In2AlP2Sb in Imm2, Sn substituting for Sb, 1 in 5 by DFT (PBEsol) → theoretical HOMO-LUMO gap 0.000 eV
indium aluminum nitride (InAlN₂) in P3m1, neutral nitrogen interstitial (Nᵢ), 36-atom simulation cell by DFT (LDA) → theoretical HOMO-LUMO gap 0.000 eV
ZnCd₂SeTe₂ in Imm2, vanadium substituting for zinc, 1 out of 5 by r2SCAN0 → theoretical HOMO-LUMO gap 2.205 eV, total magnetic moment per cell 3 μB, maximum spin magnetic moment on a single atom 2.623 μB
tantalum niobium arsenide (TaNbAs₂) in Imm2 by WC → theoretical HOMO-LUMO gap 0.000 eV
Nb₂Ta₂AsP₃ in Cm, hafnium substituting for niobium (Hf_Nb) (site 1 of 2), 16.7% Hf-doped by DFT (r2SCAN) → theoretical HOMO-LUMO gap 0.000 eV
tin germanide (Sn₅Ge₇) in C2 by mBJ → theoretical HOMO-LUMO gap 0.134 eV
W2MoSi6 in C222, neutral Si vacancy (next to 1 Mo, 5 Si and 4 W), 36-atom cell by DFT (PBEsol) → theoretical HOMO-LUMO gap 0.000 eV
2H-WS2 in P63/mmc, neutral W vacancy, 24-atom cell by optB88-vdW → theoretical HOMO-LUMO gap 0.000 eV
GaInAsSb in R3m, neutral antimony-on-arsenic antisite defect (Sb_As), 28-atom simulation cell by DFT (PBEsol) → theoretical HOMO-LUMO gap 0.000 eV
wurtzite boron nitride, neutral boron interstitial (Bᵢ), 48-atom simulation cell by PBE0@PBE → theoretical HOMO-LUMO gap 2.505 eV, total magnetic moment per cell 1 μB, maximum spin magnetic moment on a single atom 0.151 μB
Sn3Ge2Si11 in Cm, neutral Sn-on-Ge antisite (next to 1 Si and 3 Sn), 48-atom cell by DFT (PBE) → theoretical HOMO-LUMO gap 0.000 eV
B1 indium nitride by PBE+D3(BJ) → theoretical HOMO-LUMO gap 0.070 eV
HfOS (hafnium oxysulfide) in P2₁3, neutral oxygen vacancy defect (Vac_O), 24-atom simulation cell by HSE06@PBE → theoretical HOMO-LUMO gap 1.873 eV
rutile TiO2 in P42/mnm, Cl substituting for O, 1 in 16 by PBE0 → theoretical HOMO-LUMO gap 0.000 eV
C (carbon), substitutional phosphorus (P_C) in a sheet, 1 out of 32 by hybrid DFT (HSE06) → theoretical HOMO-LUMO gap 0.779 eV, total magnetic moment per cell 1 μB, maximum spin magnetic moment on a single atom 0.109 μB
intermetallic KZnBi in P4/nmm, gallium substituting for zinc (Ga_Zn), 25% Ga-doped by DFT (PBEsol) → theoretical HOMO-LUMO gap 0.000 eV
MoSeS (molybdenum sulfide selenide) in P-3m1, nitrogen substituting for sulfur (N_S) (site 2 of 2), 1 out of 12 by r2SCAN0 (remark: doubtful: the moment doesn't fit the electron count, so bands are partly filled on this k-mesh) → theoretical HOMO-LUMO gap 0.000 eV, total magnetic moment per cell 0.778 μB, maximum spin magnetic moment on a single atom 0.171 μB
Ga2AlAs3 in P3m1, Pb substituting for Ga (site 1 of 2), 1 in 8 by DFT (PBE) → theoretical HOMO-LUMO gap 0.000 eV, theoretical max. energy gap near E_F 0.292 eV
GaSb in P3m1, neutral Ga vacancy, 36-atom cell by DFT (PBE) → theoretical HOMO-LUMO gap 0.000 eV
Ge₃Si₃N₈ in Imm2, neutral germanium vacancy defect (Vac_Ge) (4-fold site), 28-atom simulation cell by LAK → theoretical HOMO-LUMO gap 0.000 eV
cadmium mercury zinc telluride (Cd₂Hg₂ZnTe₅) in Cm, aluminum substituting for cadmium (Al_Cd) (site 2 of 2), 1 out of 6 by vdW-DF2 → theoretical HOMO-LUMO gap 0.000 eV
AlGa₂As₂Sb in P3m1, iron substituting for gallium (Fe_Ga) (next to 1 As and 3 Sb), 1 out of 8 by HSEsol → theoretical HOMO-LUMO gap 0.000 eV
SnSi₃Ge₄ in I2₁2₁2₁, neutral silicon vacancy defect (Vac_Si) (site 1 of 3), 32-atom simulation cell by DFT (r2SCAN) → theoretical HOMO-LUMO gap 0.000 eV
TiSnS4 in P-3m1, As substituting for S (next to 3 Ti), under -1.2% of biaxial strain in the (0001) plane, 1 in 16 by DFT (PBE) → theoretical HOMO-LUMO gap 0.000 eV
Ag₅O₆I in R-3c, mercury substituting for silver (Hg_Ag) (9-fold site), 1 out of 10 by TPSS → theoretical HOMO-LUMO gap 0.000 eV
TaAlN₂O in Cc, tungsten substituting for tantalum (W_Ta), 1 out of 6 by PBE0 → theoretical HOMO-LUMO gap 2.396 eV, total magnetic moment per cell 1 μB, maximum spin magnetic moment on a single atom 0.272 μB
Ga₃P₂Sb in P3m1, tellurium substituting for antimony (Te_Sb) (site 2 of 2), 25% Te-doped by DFT (r2SCAN) → theoretical HOMO-LUMO gap 0.000 eV
InSb₃Te₆, phosphorus substituting for tellurium (P_Te) (site 5 of 6) in a sheet, 16.7% P-doped by DFT (PBEsol) → theoretical HOMO-LUMO gap 0.000 eV
rock-salt SnTe in Fm-3m, Cu substituting for Sn, 1 in 16 by DFT (r2SCAN) → theoretical HOMO-LUMO gap 0.000 eV
indium aluminum arsenide (In₃AlAs₄) in Pmm2 by DFT (LDA) → theoretical HOMO-LUMO gap 0.000 eV
monoclinic cesium hydrogen sulfate, phosphorus substituting for oxygen (P_O) (site 3 of 4), 1 out of 16 by mBJ → theoretical HOMO-LUMO gap 3.626 eV
CdO (cadmium oxide) in P4₂/mnm, indium substituting for cadmium (In_Cd), 1 out of 16 by DFT (PBEsol) → theoretical HOMO-LUMO gap 0.000 eV